## Ca4Ir4SO13 (C2, no. 5), far pair
HSE06 results
mean density of states in a window of roughly ±0.4 eV centred on EF: 0.400 states/eV per atom

## In3GaBi4 (P-43m), Sn substituting for Ga, 1 in 4
PET-OMat-S (machine-learned potential) results
substitutional energy: 0.0 eV

## Cu10Zn8InSn (I4/mmm, no. 139)
PBEsol results
ΔEf: 0.0 eV/atom

## Ca4BiTe2I (I4/mmm, no. 139), Ge_{Bi} defect, 1 in 4
r2SCAN results
remark: doubtful
substitutional energy: 1.8 eV

## Sc3Pd2Cu (P-3m1, no. 164)
PBEsol results
B0: 116 GPa

## Mg2RhNiSb2 (Ibam), (010) surface, 18.6 Å film
r2SCAN results
WF: 3.8 eV

## CsGdS2 (P6_3/mmc, no. 194), neutral V_{Cs} defect, 32-atom cell, from the pure elements
HSE06 results
remark: doubtful: it includes the strain energy of another functional's geometry
E_form: 3.5 eV

## Mn3Ge (P63/mmc)
PBEsol+DMFT results
largest long-lived d-shell local moment in the paramagnetic state: 1.558 Bohr magnetons
largest equal-time local magnetic moment of any d shell: 2.435 Bohr magnetons
quasiparticle mass enhancement: 3.661

## Li2RaGeSe4 (I-42m, no. 121), (100) face, 10.5 Å film
N12-SX results
computed minimum direct band gap: 2.722 eV

## In3Ga2P4As (Cm, no. 8)
r2SCAN results
computed width of the largest electronic gap close to EF: 1.088 eV
computed HOMO-LUMO energy gap ΔEHL: 1.088 eV

## CrRu3 (P-6m2), Mo substituting for Cr, 1 in 9
PBEsol results
mean density of states in a window of roughly ±0.4 eV centred on EF: 1.023 states/eV per atom

## Hf2TiSe2Te4 (C2/m)
r2SCAN+D3(BJ) results
unit-cell edge length a: 19.92 Å
cell length b: 3.819 Å
unit-cell parameter c: 6.661 Å
density: 7.034 g/cm3
average nearest-neighbor distance: 2.708 Å
conventional-cell β: 90.03 deg

## HfZrS4 (C2/c, no. 15), neutral V_{Zr} defect, 36-atom cell, from the pure elements
PET-OMat-S+D3(BJ) (machine-learned potential) results
E_form: 8.2 eV

## SrCaGe (P31m), Zr substituting for Sr, 1 in 9
optPBE-vdW results
total spin magnetic moment of the cell: 1.927 Bohr magnetons
largest single-site spin moment (m_max): 0.735 Bohr magnetons

## ZrPt2S2Se4 (Cm, no. 8), 2D sheet, 4 layers
optB88-vdW results
me*: 0.47 mₑ

## zircon-type ZrSiO4, Ag_{Si} defect, 1 in 6
HSE06 results
remark: doubtful: it includes the strain energy of another functional's geometry
substitutional energy: 13.5 eV

## CaTi4O8 (R-3m, no. 166), neutral V_{Ti} defect (site 1 of 2), 26-atom cell
r2SCAN results
average outward relaxation of the first-neighbor shell around the defect: 0.106 Å
max. displacement of host atoms: 0.365 Å

## La4N2O3 (C2/m, no. 12)
PBEsol results
ΔEf: -2.4 eV/atom

## CdInSbS (R3m, no. 160), (11-20) face, 4.4 Å film
PBEsol results
surface energy γ: 0.3 J m-2

## Ti2PdZn (F-43m, no. 216), Ga_{Zn} defect, 1 in 8
r2SCAN results
mean density of states in a window of roughly ±0.4 eV centred on EF: 0.723 states/eV per atom
spin polarisation near the Fermi level: 55.14 %
total spin magnetic moment of the cell: 19.78 Bohr magnetons
largest single-site spin moment (m_max): 1.298 Bohr magnetons

## SrPdAl3 (I4mm, no. 107), (100) face, 13.0 Å film
mBEEF results
remark: doubtful: it includes the strain energy of another functional's geometry
surface energy γ: 1.0 J m-2

## Sc6MnAs2, (10-10) film, about 12 Å thick (on the ordered crystal's own axes)
HSE06 results
mean density of states in a window of roughly ±0.2 eV centred on EF: 0.527 states/eV per atom

## stannite-type Cu2ZnGeTe4, Rh_{Ge} defect, 1 in 5
r2SCAN results
unit-cell edge length a: 6.009 Å
unit-cell parameter c: 11.95 Å
average of the 4 shortest interatomic distances from the doping site: 2.555 Å
volumetric strain based on volume per atom: -1.036 %

## VNiGa (I4mm, no. 107), neutral Vac_{Ni} defect, 27-atom cell
r2SCAN results
average outward relaxation of the first-neighbor shell around the defect: -0.018 Å
max. displacement of host atoms: 0.113 Å

## hexagonal LiCdBO3
DSH results
computed width of the largest electronic gap close to EF: 5.721 eV
computed HOMO-LUMO energy gap ΔEHL: 5.721 eV

## ScTi2Ru3 (P4/mmm), (110) surface, 8.7 Å film
mBEEF results
WF: 4.4 eV

## ZrBrCl, neutral V_{Zr} defect in a sheet, 36-atom cell, from the pure elements
PET-OMat-S+D3(BJ) (machine-learned potential) results
E_form: 1.1 eV

## Sn4GeS4Se (Cm, no. 8), In_{Sn} defect (site 1 of 4), 1 in 12
PBEsol results
remark: doubtful
substitutional energy: 0.2 eV

## HfSi2O6 (C2/c, no. 15), Sn_{Si} defect, 12.5% Sn
DD-r2SCANH results
computed width of the largest electronic gap close to EF: 8.358 eV
computed HOMO-LUMO energy gap ΔEHL: 8.358 eV

## TaIrNiZn (I-4m2), (100) surface, 7.8 Å film
LDA results
WF: 5.0 eV

## Sr5N2S2 (C2/m, no. 12), (100) face, 11.3 Å film
HSE06 results
CBM depth below vacuum: 1.8 eV

## LiMgH3 (R-3, no. 148)
PBEsol results
total (electronic + ionic) dielectric constant: 10